C16H12N2O8 (P-1), S replacing O, Wyckoff position 2i (0.25, 0.5, 0.7); DFT-HSE06; transition level above valence band (+1/0): 0.07 eV; transition level below conduction band (+1/0): 3.18 eV
Ta2Ca4O9 (P21/c), O vacancy, at (0.2, 0.7, 0.63) on a 4e lattice site; DD-RSH-CAM; transition level above valence band (+2/+1): 4.82 eV; transition level below conduction band (+2/+1): 2.22 eV; transition level above valence band (+1/0): 5.48 eV; transition level below conduction band (+1/0): 1.57 eV; transition level above valence band (0/-1): 6.20 eV; transition level below conduction band (0/-1): 0.85 eV
Bi2(SeO3)3 (bismuth(III) selenite) (P21/c), F replacing O, at (0.06, 0.05, 0.43) on a 4e lattice site; DFT-HSE06 (remark: further charges may be stable); transition level above valence band (+1/-1): 2.67 eV; transition level below conduction band (+1/-1): 2.10 eV
SrBa4O5 (I4/m), Cl replacing O, 2b site (0, 0, 0.5); r2SCAN with HSE06 band edges; transition level above valence band (+1/0): 3.49 eV; transition level below conduction band (+1/0): 0.00 eV
InBiSe3 (R3m), Fe replacing In; r2SCAN+rVV10 with HSE06 band edges; transition level above valence band (0/-1): 0.64 eV; transition level below conduction band (0/-1): 0.58 eV
ZnCd2Hg2Se5 (I-4m2), Se vacancy, direct coordinates 0 0.5 0.25, Wyckoff symbol 2c; DFT-HSE06 (remark: further charges may be stable); transition level above valence band (+2/0): 0.71 eV; transition level below conduction band (+2/0): 0.08 eV
B1 magnesium monosulfide, Dy replacing Mg; r2SCAN with HSE06 band edges (remark: further charges may be stable; 4f levels left out); transition level above valence band (+1/0): 3.58 eV; transition level below conduction band (+1/0): 0.22 eV
Al7BN8 (Cm), Zr replacing Al, 4b site (0.34, 0.24, 0.17); DFT-HSE06 (remark: further charges may be stable); transition level above valence band (+1/0): 3.67 eV; transition level below conduction band (+1/0): 1.39 eV; transition level above valence band (0/-1): 4.13 eV; transition level below conduction band (0/-1): 0.92 eV; transition level above valence band (-1/-3): 5.03 eV; transition level below conduction band (-1/-3): 0.02 eV
Y3CuSiS7 (P63), Cu on Si's site; r2SCAN with HSE06 band edges (remark: further charges may be stable); transition level above valence band (-2/-3): 1.64 eV; transition level below conduction band (-2/-3): 1.11 eV
Mo2Se3S (P3m1), interstitial H; DD-RSH-CAM; transition level above valence band (+1/0): 0.94 eV; transition level below conduction band (+1/0): 0.29 eV
orthorhombic BIBO, C replacing O, crystallographic site 4a located at 0.21, 0.31, 0.54; DFT-HSE06; transition level above valence band (+1/0): 2.44 eV; transition level below conduction band (+1/0): 2.93 eV; transition level above valence band (0/-2): 3.16 eV; transition level below conduction band (0/-2): 2.21 eV
BeMgSi2P4 (I-4), O replacing P; DFT-HSE06; transition level above valence band (+1/0): 1.30 eV; transition level below conduction band (+1/0): 0.68 eV; transition level above valence band (0/-1): 1.31 eV; transition level below conduction band (0/-1): 0.67 eV